Computed values

compound & case & theory & remark & XPS chemical shift of Co 2p3/2 from the substrate component [eV] & initial-state term of ΔE_B(Co 2p3/2) relative to the substrate line [eV] & Co 2p3/2 final-state shift vs. the substrate line [eV] \\
\hline
adsorbate-free Co (0001) facet & surface Co atom (bonded to 9 Co, and to O and C of the adsorbate; level with the adsorbate-free surface's top heavy atom; one of 2 alike) beside the adsorbed product of the step Mo(CO)6 → Mo(CO)5* + CO*, at a coverage of 1.19/nm² & r2SCAN ΔSCF on r2SCAN+rVV10 geometries & its lab check passed, but had no case like this; the product may have lower forms; about the mean of a spin-split line & -0.04 & -0.11 & 0.07 \\